DFT results

clean Ir(111), ordered monolayer of the phosphonic acid C2H7O3P (R-PO(OH)2 → RPO3H* + ½ H2, R = ethyl), areal density 3.93 nm⁻², 1-molecule supercell; BEEF-vdW on rev-vdW-DF2 geometries (remark: not checked against measurements); work function of the unfunctionalized surface: 5.71 eV
clean Al(111), ordered monolayer of the phosphonic acid C6H7O3P (R-PO(OH)2 → RPO3H* + ½ H2, R = phenyl), areal density 4.84 nm⁻², 2-molecule supercell; BEEF-vdW on rev-vdW-DF2 geometries (remark: not checked against measurements); work function of the unfunctionalized surface: 4.29 eV